Computed values

At the r2SCAN meta-GGA level, the calcium scandium arsenide CaScAs in I4/mmm shows a formation energy per atom of -1.13 eV per atom.

At the HSE06 hybrid DFT level, α-manganomanganic oxide shows a formation energy per atom of -1.97 eV per atom. Experimentally, Mn3O4 (I41/amd) has a formation enthalpy of -1387 kJ/mol (298 K).